Compound; Symmetry; Case; Functional; Remark; Average electron effective mass [m0]
SnS2O8; C2/m, monoclinic; under 2 GPa pressure; rev-vdW-DF2; -; 0.72
Mg2ZnBN3; P63/mmc, hexagonal; -1.5% (0001) biaxial strain; HSE06; -; 0.29
AgGaP2Se6; P-31c, trigonal; +0.5% (0001) biaxial strain; rev-vdW-DF2; -; 0.16
SnSO3; P21/m, monoclinic; using the PbSO3 cell parameters; PBEsol; -; 0.65
ZrAs2O6F2; P-3m1, trigonal; -; r2SCAN+D3(BJ); -; 0.63
KLaHfTiO6; F-43m, cubic; -; PBEsol; doubtful; 0.61
Sn2GeSe6; R-3; -; LDA; doubtful: the gap is so narrow that the bands may be inverted; 0.30
polar orthorhombic zirconium oxide; -; +1.5% (010) biaxial strain; PBEsol; -; 1.23
Ca4SnGeS6; C2/m, monoclinic; -; PBEsol; doubtful; 0.19
SnTiO3; Amm2, orthorhombic; using the GeTiO3 cell parameters; LDA; -; 0.96
tetragonal silver indium disulfide; -; -1.5% [110] uniaxial strain; r2SCAN; -; 0.13
C4H5N3O2; P1; -1.5% uniaxial strain along [100]; rVV10; -; 2.56
Rb3NbSeTe3; R3m, rhombohedral; -; PBEsol; -; 0.96
Mn4Si7; P-4c2, tetragonal; -0.8% [001] uniaxial strain; PBEsol; doubtful; 5.09
PbZn3S2Se2; Pmm2; -; LDA; -; 0.39
C2H4N2O2; P21/c; -; LAK; -; 1.20